Computed values

Y2GaSi2 in Immm, orthorhombic by PET-OMAD-S (machine-learned potential) (remark: without LO-TO splitting) → highest zone-center phonon frequency 390 cm⁻¹
ScAuIn in P-62m, hexagonal by PET-OMat-S (machine-learned potential) (remark: without LO-TO splitting) → highest zone-center phonon frequency 200 cm⁻¹
SrMg2Zn2 in I4/mmm, tetragonal by PET-MAD-S 1.6 (machine-learned potential) (remark: without LO-TO splitting) → highest zone-center phonon frequency 245 cm⁻¹
YAuCuSi2 in I-4m2, tetragonal by GGA-PBEsol (remark: without LO-TO splitting) → highest zone-center phonon frequency 485 cm⁻¹
Ti5Sb3 in I4/mcm by GGA-PBEsol (remark: without LO-TO splitting) → highest zone-center phonon frequency 303 cm⁻¹
V5Mo4 in I4/mmm, tetragonal by MACE-MPA-0 (machine-learned potential) (remark: without LO-TO splitting) → highest zone-center phonon frequency 277 cm⁻¹
SrNiGe3 in I4mm, tetragonal by GGA-PBEsol (remark: without LO-TO splitting) → highest zone-center phonon frequency 242 cm⁻¹
V2Ni13 in P-1, triclinic by GGA-PBEsol (remark: without LO-TO splitting) → highest zone-center phonon frequency 298 cm⁻¹
Ba2Zn2Al in C2/m, monoclinic by MACE-MPA-0 (machine-learned potential) (remark: without LO-TO splitting) → highest zone-center phonon frequency 204 cm⁻¹
Ag2SiS3 in Cmc21 by PET-OMat-S (machine-learned potential) (remark: without LO-TO splitting) → highest zone-center phonon frequency 545 cm⁻¹
ZrTiNb2N4 in P3m1, trigonal by PET-OMat-S (machine-learned potential) (remark: without LO-TO splitting) → highest zone-center phonon frequency 656 cm⁻¹
CoPd3Ni3 in Imm2, orthorhombic by PET-OMat-S (machine-learned potential) (remark: without LO-TO splitting) → highest zone-center phonon frequency 243 cm⁻¹
Au4In in I4/m, tetragonal by PET-OMat-S (machine-learned potential) (remark: without LO-TO splitting) → highest zone-center phonon frequency 120 cm⁻¹
TiRu3Al2 in P4/mmm, tetragonal by SevenNet-l3i5 (machine-learned potential) (remark: without LO-TO splitting) → highest zone-center phonon frequency 375 cm⁻¹
GaAl3N2P2 in Cm, monoclinic by GGA-PBEsol (remark: without LO-TO splitting) → highest zone-center phonon frequency 653 cm⁻¹
MnPd8 in I4/mmm, tetragonal by GGA-PBEsol (remark: without LO-TO splitting) → highest zone-center phonon frequency 211 cm⁻¹
Pd4NiIn5 in P4/mmm, tetragonal by GGA-PBEsol (remark: without LO-TO splitting) → highest zone-center phonon frequency 171 cm⁻¹
HfNb2VN4 in P3m1 by GGA-PBEsol (remark: without LO-TO splitting) → highest zone-center phonon frequency 673 cm⁻¹
Fe3Co3Pt2Ni2 in P4mm, tetragonal by SevenNet-l3i5 (machine-learned potential) (remark: without LO-TO splitting) → highest zone-center phonon frequency 278 cm⁻¹
TiP2O6F2 in P-3m1, trigonal by rVV10 (remark: without LO-TO splitting) → highest zone-center phonon frequency 1110 cm⁻¹
SnTe5 in P2/m, monoclinic by PET-MAD-S 1.6 (machine-learned potential) (remark: without LO-TO splitting) → highest zone-center phonon frequency 155 cm⁻¹
SrPb2O2Cl2 in C2/m by rVV10 (remark: without LO-TO splitting) → highest zone-center phonon frequency 404 cm⁻¹
FrLiHgSe2 in I-4m2, tetragonal by GGA-PBEsol (remark: without LO-TO splitting) → highest zone-center phonon frequency 275 cm⁻¹
CaMgSb2 in Pmmn, orthorhombic by GGA-PBEsol (remark: without LO-TO splitting) → highest zone-center phonon frequency 282 cm⁻¹
Ba8La in I4/mmm, tetragonal by MACE-MPA-0 (machine-learned potential) (remark: without LO-TO splitting) → highest zone-center phonon frequency 75 cm⁻¹
Ca2Cu2PAs in P-6m2, hexagonal by PET-MAD-S 1.6 (machine-learned potential) (remark: without LO-TO splitting) → highest zone-center phonon frequency 259 cm⁻¹
Rh3CuGa4 in I4/mmm by GGA-PBEsol (remark: without LO-TO splitting) → highest zone-center phonon frequency 256 cm⁻¹
MgInBi in F-43m by SG4 (remark: without LO-TO splitting) → highest zone-center phonon frequency 202 cm⁻¹
WPd12 in Im-3, cubic by EAM (force field) (remark: without LO-TO splitting) → highest zone-center phonon frequency 207 cm⁻¹
Zr6C3O2 in C2/m, monoclinic by MACE-MPA-0 (machine-learned potential) (remark: without LO-TO splitting) → highest zone-center phonon frequency 557 cm⁻¹
TaGeSb in P4/nmm, tetragonal by GGA-PBEsol (remark: without LO-TO splitting) → highest zone-center phonon frequency 237 cm⁻¹
HfFePtAl in F-43m by MACE-MPA-0 (machine-learned potential) (remark: without LO-TO splitting) → highest zone-center phonon frequency 254 cm⁻¹